Computed values

When rhombohedral ZnCd<sub>3</sub>STe<sub>3</sub> (R3m) is calculated with r²SCAN, the calculated energy band gap is 0.73 eV.

When tetragonal Pd<sub>6</sub>MgY (P4/mmm) (using the CaMgPd<sub>6</sub> cell parameters) is calculated with SCAN, the density of electronic states g(E) within roughly 0.2 eV on either side of the Fermi level is 0.870 states/eV per atom.